{"formula": "C3 Hf2 Zr1", "sg": "P-3m1", "case": "(0001) slab, half a plane of Zr termination above C", "xc": "r2SCAN", "directionally averaged tensile surface stress [N/m]": -0.4}
{"formula": "Ba1 Bi2 Mg2", "sg": "P-3m1", "case": "Ba-site La (LaBa)", "xc": "r2SCAN+rVV10 with HSE06 band edges", "trap level Et − Ev (0/+) [eV]": 1.12, "trap depth Ec − Et (0/+) [eV]": 0.00}
{"formula": "calcium metaplumbate", "sg": "Pnma", "case": "(001) slab, 2 O termination above O, from the bulk band edges", "xc": "HSE06", "electron affinity (EA) [eV]": 4.97}
{"formula": "TiNBr", "sg": "Pmmn", "xc": "HSE06", "theoretical bandgap in the monolayer limit [eV]": 1.60}